First-principles data

crystal; theory; smallest bond length between C of the adsorbate and Ru of the surface [Å]; smallest bond length between N of the adsorbate and Ru of the surface [Å]; maximum C-N bond length within the adsorbate [Å]; N–N bond length in the adsorbate [Å]
CH3N(CH2)NH2/Ru(0001); rev-vdW-DF2; 2.14; 2.18; 1.49; 1.46